Computed values

LDA gives layered hexagonal (held flat) Zn0.67Mg0.33O with Y on 12.5% of the cation sites and compensating vacancies on 6.25% of the cation sites (stress-free, one quasi-random Zn23Mg16Y6O48 cell) (remark: not checked against measurements) a unit-cell parameter a of 3.472 Å and a unit-cell parameter c of 4.371 Å.

LDA predicts that rock salt AlN with Li on 8.33% of the cation sites and V on 8.33% of the cation sites (stress-free, one quasi-random Al40Li4V4N48 cell) (remark: not checked against measurements) has a unit-cell parameter a of 4.024 Å.

r²SCAN gives ZnO (wurtzite), Cd content 8.33% of cation sites ((0001) film, -2% biaxial strain, one Zn$_{44}$Cd$_{4}$O$_{48}$ SQS) (remark: not checked against measurements) a unit-cell parameter a of 3.202 Å and a unit-cell parameter c of 5.359 Å.

LDA predicts that wurtzite GaN with 4.17% Ca and 4.17% Sn on the cation sublattice (fully relaxed Ga$_{44}$Ca$_{2}$Sn$_{2}$N$_{48}$ supercell, one special quasi-random structure) (remark: not checked against measurements) has a unit-cell parameter a of 3.189 Å and a unit-cell parameter c of 5.182 Å.

r2SCAN+rVV10 gives polar orthorhombic (Pca21) ZrO2 with V on 3.12% of the cation sites and N on 1.56% of the anion sites (stress-free, one quasi-random Zr31VO63N cell) (remark: not checked against measurements) a unit-cell parameter a of 5.279 Å, a b-axis length of 5.052 Å and a unit-cell parameter c of 5.078 Å.

PBEsol gives layered hexagonal (held flat) AlN with Y on 8.33% of the cation sites, with the dopants filling adjacent basal planes in turn (stress-free, Al44Y4N48 cell) (remark: not checked against measurements) a unit-cell parameter a of 3.369 Å and a unit-cell parameter c of 4.225 Å.

LDA gives zincblende AlN with 8.33% Sb cation substitution (fully relaxed Al$_{44}$Sb$_{4}$N$_{48}$ supercell, one special quasi-random structure) (remark: not checked against measurements) a unit-cell parameter a of 4.402 Å.

r²SCAN predicts that planar-constrained hexagonal h-GaN with 16.7% of the cations replaced by Zn and 16.7% by Zr (epitaxial constraint: wurtzite-phase (0001), biaxial strain 0%, single quasirandom configuration, Ga$_{32}$Zn$_{8}$Zr$_{8}$N$_{48}$) (remark: not checked against measurements) has a unit-cell parameter a of 3.274 Å and a unit-cell parameter c of 5.056 Å.

r2SCAN+rVV10 gives perovskite BaTiO3 with 2 La for Ba and 2 Ga for Ti in 8 formula units (one quasi-random cell, stress-free, space group Cm, pseudocubic axes a ≤ b ≤ c) (remark: not checked against measurements) a cell parameter a of 3.954 Å, a cell length b of 3.971 Å, a c-axis length of 3.971 Å, a cell volume per formula unit of 62.36 Å³, an average M–X–M angle between connected octahedra of 174.5 ° and a maximum deviation from 90° of the angles between lattice vectors of 0.1 °.

PBEsol predicts that sphalerite-structure Al$_{0.75}$Sc$_{0.25}$N:(Mg,Si) with 4.17 at.% Mg and 4.17 at.% Si relative to all cations (fully relaxed Al$_{32}$Sc$_{12}$Si$_{2}$Mg$_{2}$N$_{48}$ supercell, one special quasi-random structure) (remark: not checked against measurements) has a unit-cell parameter a of 4.498 Å.

PBEsol gives rutile TiO2 with 2 Al for Ti and 1 Mo for Ti in 16 formula units (lowest arrangement found, stress-free, space group Cm, the ideal rutile cell's axes a ≤ b) (remark: not checked against measurements) a cell parameter a of 4.583 Å, a cell length b of 4.583 Å, a c-axis length of 2.927 Å, a cell volume per formula unit of 30.73 Å³ and a maximum deviation from 90° of the angles between lattice vectors of 0.4 °.

r2SCAN+rVV10 predicts that calcium-doped ZnO, rocksalt phase, doping level 16.7% of cation sites (fully relaxed Zn$_{40}$Ca$_{8}$O$_{48}$ supercell, one special quasi-random structure) (remark: not checked against measurements) has a unit-cell parameter a of 4.345 Å.

LDA predicts that rock salt-type Al$_{0.75}$Sc$_{0.25}$N:Mg,Zr (4.17% Mg, 4.17% Zr, relative to all cations) (fully relaxed Al$_{32}$Sc$_{12}$Zr$_{2}$Mg$_{2}$N$_{48}$ supercell, one special quasi-random structure) (remark: not checked against measurements) has a unit-cell parameter a of 4.176 Å.

PBEsol predicts that perovskite SrZrO$_{3}$ with 2 Er substituting for Zr and 1 O vacancy per 8 formula units (most stable of the arrangements considered, mechanically free, symmetry Pm, pseudocubic a, b, c from shortest to longest) (remark: not checked against measurements) has a cell parameter a of 4.098 Å, a cell length b of 4.122 Å, a c-axis length of 4.129 Å, a cell volume per formula unit of 69.74 Å³, an average M–X–M angle between connected octahedra of 153.5 ° and a maximum deviation from 90° of the angles between lattice vectors of 0.7 °.

LDA gives zinc blende AlN with Be on 8.33% of the cation sites and Ge on 8.33% of the cation sites (stress-free, one quasi-random Al40Be4Ge4N48 cell) (remark: not checked against measurements) a unit-cell parameter a of 4.318 Å.

r2SCAN+rVV10 gives layered hexagonal (held flat) GaN with Gd on 33.3% of the cation sites (clamped to the wurtzite phase's (0001) plane at -2% biaxial strain, one quasi-random Ga32Gd16N48 cell) (remark: not checked against measurements) a unit-cell parameter a of 3.336 Å and a unit-cell parameter c of 5.824 Å.